First-principles data

1. monoclinic C2Hf8O (C2/m), (0 0 1)-oriented surface: r2SCAN surface energy per unit area 1.81 J/m²
2. triclinic Li15NaO48Ta16 (P-1), (0 1 0)-oriented surface: r2SCAN surface energy per unit area 1.02 J/m²
3. Co2N (P4/mmm): r2SCAN net spin moment 0.99 μ_B/atom
4. monoclinic AlCa2Pd2 (C2/c): LDA ΔE_f -0.80 eV/atom